First-principles data

Q: What does HSE06 on r2SCAN geometries give for an O atom (bonded to 1 In and 2 Ga at 1.84 to 2.26 Å) in a-InGaZnO (In:Ga:Zn = 1:2:1) (defect-free, quenched sample 5) (remark: such values missed their lab check; a learned potential made the glass)?
A: The ¹⁷O C_Q is 6.29 MHz.

Q: What does HSE06 ΔSCF on r2SCAN geometries give for an O atom (of a hydroxyl; neighbours Zn at 1.96 Å (which has 4 O), Zn at 2.01 Å (4 O); H at 0.969 Å; 0.97 Å from the defect) at interstitial H (charge -1; as a hydroxyl; nearest metals Ga at 2.3 Å, Zn at 2.3 Å, Zn at 2.6 Å, Zn at 2.7 Å and Zn at 2.8 Å) in a-InGaZnO (In:Ga:Zn = 1:3:6) (remark: a learned potential made the glass; metals trap two of the electrons, and in HSE06 such forms are almost never as stable as charge +1; without the cell's charged background, about 0.2 eV higher per unit of positive charge)?
A: The ΔEB(O 1s) with respect to the pristine-film O average is 0.13 eV.